Computed values

compound & system & method & remark & quadrupole coupling C_Q of ¹¹⁵In [MHz] & field-gradient asymmetry η \\
\hline
a-InGaZnO$_4$ & In atom (bonded to 5 O; 3.21 Å from the defect) at interstitial H (charge -1; as a hydroxyl; nearest metals Ga at 2.5 Å, Ga at 2.7 Å, In at 2.7 Å, Zn at 2.7 Å and Ga at 2.8 Å) & r2SCAN & such values missed their lab check, which had only other elements; a learned potential made the glass; it may ionize in a larger cell; metals trap two of the electrons, and in HSE06 such forms are almost never as stable as charge +1; includes a lasting rearrangement of the glass & 258 & 0.21 \\